First-principles data

Sr<sub>2</sub>Mg<sub>4</sub>Pt<sub>2</sub>SnPb (space group No. 38); HSE03; theoretical band-gap energy: 0.00 eV